Computed values

We ran r²SCAN+rVV10 on In3AlSbAs3 (Amm2, orthorhombic) and found that its effective mass of electrons is 0.03 m_0.
When Mg6GeO8 (Fm-3m, cubic) is calculated with r²SCAN+D3(BJ)-ATM, the effective mass of electrons is 0.38 m_0.
We ran AM05 on Ca4AsPO (I4mm) and found that its effective mass of electrons is 0.27 m_0.
We ran HSE06+D3(BJ) on Hf2PtS4Se2 (P3m1, trigonal) and found that its effective mass of electrons is 0.58 m_0.
When KPbSb (P6_3mc, hexagonal) is calculated with AM05, the effective mass of electrons is 0.23 m_0.
We ran r2SCAN on KO2Cl (C2/c) and found that its effective mass of electrons is 1.69 m_0.
When NaLuPoTe (R-3m) (2 + 2 superlattice) is calculated with r2SCAN, the effective mass of electrons is 0.45 m_0.
We ran HSE06 on SrNa2SiSSe3 (Cm) and found that its effective mass of electrons is 0.24 m_0.
We ran r²SCAN+D3(BJ) on Ca2TlIO6 (R3, rhombohedral) (remark: doubtful) and found that its effective mass of electrons is 1.02 m_0.
When CsHTe (P2_1/m, monoclinic) is calculated with r2SCAN (remark: doubtful), the effective mass of electrons is 0.69 m_0.
We ran PBEsol on Mg2ZnCd3Se3Te3 (Cm, monoclinic) and found that its effective mass of electrons is 0.10 m_0.
We ran r2SCAN on MgBeZn2S4 (P3m1, trigonal) and found that its effective mass of electrons is 0.25 m_0.
When B2Ga2Al3P7 (R3m, rhombohedral) is calculated with PBEsol, the effective mass of electrons is 0.41 m_0.
When SrCaNCl (R3m) is calculated with PBEsol, the effective mass of electrons is 0.55 m_0.
When BaPbMo2O8 (I-4) is calculated with r2SCAN, the effective mass of electrons is 1.34 m_0.
We ran r2SCAN on TlHPbF6 (P1, triclinic) and found that its effective mass of electrons is 0.78 m_0.